DFT results

PBE gives NiZnAl₄ in I422 a DOS within ~0.4 eV of E_F of 0.372 states/eV per atom.